DFT results

Calculations on an O atom (bonded to 1 In and 2 Zn; 2.77 Å from the defect) at an O vacancy (charge 0; the missing O was bonded to 3 In and 1 Zn; nearest metals In at 1.7 Å, Zn at 1.9 Å, In at 2.5 Å, In at 2.6 Å and In at 3.2 Å) in amorphous multicomponent oxide with In, Ga and Zn cations in a mole ratio of 2:1:3 with r2SCAN (remark: not checked against measurements; a learned potential made the glass; includes a lasting rearrangement of the glass; with the core hole its sign may differ) yield an O 1s binding energy shift in the initial-state approximation, relative to the O mean in the pristine film of -0.26 eV and an initial-state chemical shift of the O 1s XPS binding energy from the same atom's defect-free value of 0.10 eV.
With r2SCAN, we obtain for an O atom (bonded to 2 In and 1 Ga; 3.14 Å from the defect) at an O vacancy (charge +2; the missing O was bonded to 3 In; nearest metals In at 2.4 Å, In at 2.6 Å, In at 2.8 Å, In at 2.8 Å and Ga at 2.9 Å) in amorphous In-Ga-O with In:Ga = 3:1 (remark: not checked against measurements; a learned potential made the glass; without the cell's charged background, about 0.2 eV higher per unit of positive charge; with the core hole its sign may differ) an O 1s binding energy shift in the initial-state approximation, relative to the O mean in the pristine film of 0.11 eV and an initial-state chemical shift of the O 1s XPS binding energy from the same atom's defect-free value of 0.12 eV.
Calculations on an O atom (bonded to 3 Ga; 2.21 Å from the defect) at an O vacancy with one H 3.7 Å away (charge -1; as H on metal; the missing O was bonded to 1 In, 1 Ga and 2 Zn; the metals nearest to the vacant site are Ga at 1.2 Å, Ga at 1.7 Å, Ga at 2.8 Å, Zn at 3.0 Å and In at 3.3 Å) in amorphous InGaZnO4 generated with a cooling rate of 3 K/ps with r2SCAN (remark: not checked against measurements; a learned potential made the glass; it may ionize in a larger cell; metals trap two of the electrons, and in HSE06 such forms are almost never as stable as charge +1; without the cell's charged background, about 0.2 eV higher per unit of positive charge; with the core hole its sign may differ) yield an O 1s binding energy shift in the initial-state approximation, relative to the O mean in the pristine film of 0.11 eV and an initial-state chemical shift of the O 1s XPS binding energy from the same atom's defect-free value of -0.02 eV.
With r2SCAN, we obtain for an O atom (bonded to 2 In and 1 Zn; 3.36 Å from the defect) at an O vacancy holding two H (charge 0; as two H on metals; the missing O was bonded to 1 In and 3 Zn; nearest metals Zn at 1.8 Å, In at 1.8 Å, Zn at 2.2 Å, Zn at 2.7 Å and In at 3.2 Å) in amorphous In-Zn-O with In:Zn = 1:2 (remark: not checked against measurements; a learned potential made the glass; with the core hole its sign may differ) an O 1s binding energy shift in the initial-state approximation, relative to the O mean in the pristine film of -1.02 eV and an initial-state chemical shift of the O 1s XPS binding energy from the same atom's defect-free value of -0.32 eV.
With r2SCAN, we obtain for an O atom (bonded to 1 Ga and 3 Zn; 2.54 Å from the defect) at an O vacancy with one H 3.4 Å away (charge -1; as H on metal; the missing O was bonded to 1 Ga and 3 Zn; the metals nearest to the vacant site are Zn at 1.5 Å, Ga at 1.6 Å, Zn at 2.8 Å, Zn at 3.3 Å and Zn at 3.4 Å) in amorphous In-Ga-Zn oxide (In:Ga:Zn = 1:1:2) (remark: not checked against measurements; a learned potential made the glass; metals trap two of the electrons, and in HSE06 such forms are almost never as stable as charge +1; without the cell's charged background, about 0.2 eV higher per unit of positive charge; with the core hole its sign may differ) an O 1s binding energy shift in the initial-state approximation, relative to the O mean in the pristine film of 0.39 eV and an initial-state chemical shift of the O 1s XPS binding energy from the same atom's defect-free value of 0.25 eV.
With r2SCAN, we obtain for an O atom (bonded to 1 In and 2 Ga; 2.52 Å from the defect) at an O vacancy holding one H (charge -1; as H on metal; the missing O was bonded to 1 In and 3 Ga; nearest metals Ga at 1.4 Å, Ga at 2.0 Å, Ga at 2.3 Å, In at 3.1 Å and Ga at 3.3 Å) in amorphous In-Ga-O with In:Ga = 1:2 (remark: not checked against measurements; a learned potential made the glass; metals trap two of the electrons, and in HSE06 such forms are almost never as stable as charge +1; without the cell's charged background, about 0.2 eV higher per unit of positive charge; with the core hole its sign may differ) an O 1s binding energy shift in the initial-state approximation, relative to the O mean in the pristine film of 0.49 eV and an initial-state chemical shift of the O 1s XPS binding energy from the same atom's defect-free value of 0.39 eV.
Calculations on an O atom (bonded to 1 In and 3 Ga; 3.73 Å from the defect) at an O vacancy (charge +2; the missing O was bonded to 3 In and 1 Ga; nearest metals In at 2.4 Å, In at 2.5 Å, In at 2.5 Å, Ga at 2.5 Å and Ga at 3.2 Å) in amorphous multicomponent oxide with In, Ga and Zn cations in a mole ratio of 1:4:1 with r2SCAN (remark: not checked against measurements; a learned potential made the glass; includes a lasting rearrangement of the glass; without the cell's charged background, about 0.2 eV higher per unit of positive charge; with the core hole its sign may differ) yield an O 1s binding energy shift in the initial-state approximation, relative to the O mean in the pristine film of 0.19 eV and an initial-state chemical shift of the O 1s XPS binding energy from the same atom's defect-free value of -0.25 eV.
With r2SCAN, we obtain for an O atom (bonded to 1 In, 1 Ga and 1 Zn; 2.72 Å from the defect) at interstitial H (charge -1; as H on metal; nearest metals Ga at 1.6 Å, Zn at 2.2 Å, Zn at 2.6 Å, Ga at 3.1 Å and Ga at 3.2 Å) in amorphous multicomponent oxide with In, Ga and Zn cations in a mole ratio of 1:2:1 (remark: not checked against measurements; a learned potential made the glass; usually not the lowest form at this charge; includes a lasting rearrangement of the glass; without the cell's charged background, about 0.2 eV higher per unit of positive charge; with the core hole its sign may differ) an O 1s binding energy shift in the initial-state approximation, relative to the O mean in the pristine film of -0.45 eV and an initial-state chemical shift of the O 1s XPS binding energy from the same atom's defect-free value of -0.11 eV.
Calculations on an O atom (bonded to 3 In; 3.32 Å from the defect) at an O vacancy holding two H (charge +2; as one H on metal and a hydroxyl; the missing O was bonded to 2 In and 1 Zn; nearest metals Zn at 1.8 Å, In at 2.2 Å, In at 2.5 Å, In at 3.4 Å and In at 3.4 Å) in amorphous In-Zn-O with In:Zn = 5:1 with r2SCAN (remark: not checked against measurements; a learned potential made the glass; without the cell's charged background, about 0.2 eV higher per unit of positive charge; with the core hole its sign may differ) yield an O 1s binding energy shift in the initial-state approximation, relative to the O mean in the pristine film of -0.39 eV and an initial-state chemical shift of the O 1s XPS binding energy from the same atom's defect-free value of 0.01 eV.
With r2SCAN, we obtain for an O atom (bonded to 1 Ga and 3 Zn; 3.63 Å from the defect) at interstitial H (charge +1; as a hydroxyl; nearest metals Zn at 2.4 Å, Zn at 2.5 Å, Zn at 2.5 Å, Zn at 2.6 Å and Zn at 2.6 Å) in amorphous Ga-Zn oxide (Ga:Zn = 1:5) (remark: not checked against measurements; a learned potential made the glass; without the cell's charged background, about 0.2 eV higher per unit of positive charge; with the core hole its sign may differ) an O 1s binding energy shift in the initial-state approximation, relative to the O mean in the pristine film of 0.40 eV and an initial-state chemical shift of the O 1s XPS binding energy from the same atom's defect-free value of 0.05 eV.
Calculations on an O atom (neighbours Zn at 1.91 Å (which has 4 O), In at 2.09 Å (5 O), In at 2.11 Å (5 O); 2.46 Å from the defect) at an O vacancy (charge 0; the missing O was bonded to 2 In and 1 Ga; nearest metals Ga at 1.5 Å, In at 1.7 Å, In at 2.5 Å, Ga at 2.8 Å and Zn at 3.1 Å) in amorphous multicomponent oxide with In, Ga and Zn cations in a mole ratio of 2:3:1 with r2SCAN (remark: not checked against measurements; a learned potential made the glass; with the core hole its sign may differ) yield an O 1s binding energy shift in the initial-state approximation, relative to the O mean in the pristine film of 0.20 eV and an initial-state chemical shift of the O 1s XPS binding energy from the same atom's defect-free value of 0.57 eV.
Calculations on an O atom (bonded to 2 In and 1 Zn; 3.94 Å from the defect) at interstitial H (charge -1; as a hydroxyl; nearest metals Zn at 2.4 Å, Zn at 2.4 Å, In at 2.6 Å, Zn at 2.7 Å and In at 2.9 Å) in amorphous In-Zn-O with In:Zn = 1:5 with r2SCAN (remark: not checked against measurements; a learned potential made the glass; it may ionize in a larger cell; metals trap two of the electrons, and in HSE06 such forms are almost never as stable as charge +1; without the cell's charged background, about 0.2 eV higher per unit of positive charge; with the core hole its sign may differ) yield an O 1s binding energy shift in the initial-state approximation, relative to the O mean in the pristine film of -0.48 eV and an initial-state chemical shift of the O 1s XPS binding energy from the same atom's defect-free value of -0.20 eV.